Calculated properties

With r2SCAN, we obtain for an O atom (neighbours Ga at 1.84 Å (which has 4 O), Zn at 1.85 Å (4 O), Zn at 1.96 Å (4 O); H at 2.24 Å; 2.24 Å from the defect) at interstitial H (charge 0; as H on metal; nearest metals Zn at 1.7 Å, Zn at 1.7 Å, Ga at 3.0 Å, Zn at 3.3 Å and In at 3.4 Å) in low-density non-crystalline InGaZnO<sub>4</sub> (mass density 5.53 g/cm³) (remark: a learned potential made the glass; the structure isn't a minimum in HSE06; this form is never the stable one in HSE06) an isotropic hyperfine interaction constant of the ¹⁷O nucleus of -62.0 MHz, a principal ¹⁷O hyperfine coupling constant of smallest magnitude of -39.0 MHz, a principal ¹⁷O HFCC (middle in magnitude) of -39.0 MHz and a ¹⁷O hyperfine principal value (largest in magnitude) of -108 MHz.

Calculations on an O atom (neighbours Ga at 1.84 Å (which has 3 O), Zn at 1.94 Å (4 O), In at 2.07 Å (5 O); 2.95 Å from the defect) at an O vacancy holding one H (charge 0; as H on metal; the missing O was bonded to 3 Ga; nearest metals Ga at 1.8 Å, Ga at 1.8 Å, Ga at 2.0 Å, Ga at 3.5 Å and Zn at 3.5 Å) in amorphous mixed oxide of indium, gallium and zinc in the atomic proportions 1:3:2 with LAK on r2SCAN geometries (remark: not checked against measurements; a learned potential made the glass; it may ionize in a larger cell; this form is never the stable one in HSE06) yield an isotropic hyperfine interaction constant of the ¹⁷O nucleus of -51.1 MHz, a principal ¹⁷O hyperfine coupling constant of smallest magnitude of -42.4 MHz, a principal ¹⁷O HFCC (middle in magnitude) of -42.8 MHz and a ¹⁷O hyperfine principal value (largest in magnitude) of -68.1 MHz.